{"compound": "CdHg2SeTe2", "space_group": "Imm2", "system": "(100)-oriented surface, 11.3 Å slab", "method": "HISS+SOC", "ionization potential [eV]": 5.59}
{"compound": "CsTlTe", "space_group": "P3m1", "system": "(11-20)-oriented surface, 7.5 Å slab", "method": "HISS+SOC", "theoretical band gap [eV]": 1.55}